Computed values

| formula | symmetry | functional | remark | ω_max(Γ) [cm⁻¹] |
|---|---|---|---|---|
| tetragonal LaYAgAl | P4mm | GGA-PBEsol | without LO-TO splitting | 229 |
| orthorhombic Ba3Pd2Ga2 | Immm | PET-OMAD-S (machine-learned potential) | without LO-TO splitting | 194 |
| tetragonal AgCu4Al2 | I4/mmm | GGA-PBEsol | without LO-TO splitting | 299 |
| YScCSe | R3m | PET-OMat-S (machine-learned potential) | without LO-TO splitting | 460 |
| hexagonal Y3MnAl3Ge2 | P-62m | GGA-PBEsol | not the ground state; without LO-TO splitting | 313 |
| CaScSe2 | R-3m | GGA-PBEsol | without LO-TO splitting | 246 |
| monoclinic Ag3Zn3Ga2 | C2/m | PET-OMAD-S (machine-learned potential) | doubtful: it relaxed to a cell whose proportions differ from the given one's by over 8%; without LO-TO splitting | 203 |
| Sc4SiPS2 | I-4m2 | GGA-PBEsol | without LO-TO splitting | 375 |
| tetragonal Zr2NbPd | P4/mmm | GGA-PBEsol | without LO-TO splitting | 207 |
| Cd2SnSiP4 | I-4 | SevenNet-l3i5 (machine-learned potential) | without LO-TO splitting | 424 |
| monoclinic V2PtNi8 | C2/m | SevenNet-l3i5 (machine-learned potential) | without LO-TO splitting | 265 |
| tetragonal La2Cr2CSi2 | I4/mmm | SevenNet-0 (machine-learned potential) | without LO-TO splitting | 360 |
| Nb2WMo | F-43m | GGA-PBEsol | without LO-TO splitting | 257 |
| trigonal Ti3Co2Cu | P-3m1 | EAM (force field) | without LO-TO splitting | 270 |
| monoclinic Zr2CoGa | P21/m | PET-OMat-S (machine-learned potential) | doubtful: it relaxed to a cell whose proportions differ from the given one's by over 8%; without LO-TO splitting | 225 |
| La4InTe3 | I4/mmm | GGA-PBEsol | without LO-TO splitting | 150 |
| tetragonal BaMgGa3 | I-4m2 | GGA-PBEsol | without LO-TO splitting | 233 |
| monoclinic Sc2CuGe2 | C2/m | GGA-PBEsol | without LO-TO splitting | 270 |
| tetragonal Pb4SnTe5 | I4/mmm | GGA-PBEsol | without LO-TO splitting | 112 |
| monoclinic WMoSe2Te2 | Cm | rVV10 | without LO-TO splitting | 285 |
| monoclinic Hf2Mo2C3 | C2/m | PET-OMat-S (machine-learned potential) | without LO-TO splitting | 690 |
| rhombohedral CoAuSn6 | R-3 | PET-OMat-S (machine-learned potential) | without LO-TO splitting | 232 |
| tetragonal MnFeAl2 | I-4m2 | GGA-PBEsol | without LO-TO splitting | 389 |
| tetragonal AgCuTeO | P4/nmm | MACE-MPA-0 (machine-learned potential) | without LO-TO splitting | 544 |
| cubic MoMnIrSi | F-43m | SevenNet-l3i5 (machine-learned potential) | without LO-TO splitting | 292 |
| YScIn2N4 | I-4m2 | PET-OMAD-S (machine-learned potential) | without LO-TO splitting | 523 |
| tetragonal Y4HfRh5 | P4/mmm | GGA-PBEsol | without LO-TO splitting | 205 |
| tetragonal Li2RaSnSe4 | I-42m | GGA-PBEsol | without LO-TO splitting | 300 |
| cubic RhInBi | F-43m | MACE-MPA-0 (machine-learned potential) | without LO-TO splitting | 121 |
| orthorhombic V3SiC | Cmcm | GGA-PBEsol | without LO-TO splitting | 749 |
| tetragonal InAl8 | I4/mmm | SevenNet-0 (machine-learned potential) | without LO-TO splitting | 241 |
| hexagonal MnCuGa | P63/mmc | GGA-PBEsol | without LO-TO splitting | 271 |